Calculated properties

1. Pd4GeTi [P-6m2]: r²SCAN average DOS within approximately ±0.2 eV of the Fermi level 0.688 states/eV per atom
2. ScInNb₂S₄Se₄, isolated sheet, in-plane strain: +2%, biaxial: PBE (remark: doubtful) average DOS within approximately ±0.2 eV of the Fermi level 0.139 states/eV per atom
3. Fe₂SSe [P6̄m2, No. 187], P = 4 GPa: WC average DOS within approximately ±0.2 eV of the Fermi level 0.937 states/eV per atom, mean carrier speed at the Fermi energy 2.714 10⁵ m/s
4. LaNi₂Ge₂ [I4/mmm, No. 139]: r2SCAN+rVV10 average DOS within approximately ±0.2 eV of the Fermi level 0.761 states/eV per atom
5. CaScGa₈ [C2/m, No. 12], [001]–[010] shear strain: +1.5%: PBE (remark: doubtful) average DOS within approximately ±0.2 eV of the Fermi level 0.411 states/eV per atom
6. MoPAs [Cmc2₁, No. 36], uniaxial strain ε = +3.6% along [100]: r²SCAN average DOS within approximately ±0.2 eV of the Fermi level 0.194 states/eV per atom, strain energy per atom 14.40 meV atom⁻¹, applied uniaxial stress (σ > 0 for tension) 8.002 GPa
7. ZrTi₃Si₂Ge₂ [Pm, No. 6], -1% isotropic strain within the (001) plane: revPBE average DOS within approximately ±0.2 eV of the Fermi level 0.388 states/eV per atom
8. TaNb3C2N2 [Cm], +2% uniaxial strain along [010], other dimensions held: PBE average DOS within approximately ±0.2 eV of the Fermi level 0.427 states/eV per atom
9. HfZr4N5 [I4/m], -1.5% uniaxial strain along [001]: WC average DOS within approximately ±0.2 eV of the Fermi level 0.310 states/eV per atom
10. CaCu2Ge2 [I4/mmm]: SCAN average DOS within approximately ±0.2 eV of the Fermi level 0.294 states/eV per atom
11. ScGe [Cmcm]: PBE average DOS within approximately ±0.2 eV of the Fermi level 0.516 states/eV per atom, mean carrier speed at the Fermi energy 4.410 10⁵ m/s
12. HfNbSiGe [Pmm2, No. 25], in the unit cell of HfVSiGe: PBE average DOS within approximately ±0.2 eV of the Fermi level 0.480 states/eV per atom
13. MnNi₄Co₅ [P3m1, No. 156], uniaxial strain ε = -1.5% along [11̄00]: PBEsol average DOS within approximately ±0.2 eV of the Fermi level 1.236 states/eV per atom, spin polarization near the Fermi level -44.66 %, largest local magnetic moment (spin contribution) 1.701 Bohr magnetons, strain energy per atom 2.231 meV atom⁻¹, applied uniaxial stress (σ > 0 for tension) -4.802 GPa
14. gamma-Nb4N3 [I4/mmm], +3% biaxial strain in the (100) plane: PBE average DOS within approximately ±0.2 eV of the Fermi level 0.434 states/eV per atom
15. HfTi3Si4 [Pm], -1% biaxial strain in the (001) plane: PBEsol average DOS within approximately ±0.2 eV of the Fermi level 0.290 states/eV per atom, strain energy per atom 3.197 meV atom⁻¹, average of the two in-plane principal stresses (tension taken as positive) -2.999 GPa
16. V2MnNi [P4/mmm]: PBEsol average DOS within approximately ±0.2 eV of the Fermi level 1.286 states/eV per atom, mean carrier speed at the Fermi energy 2.351 10⁵ m/s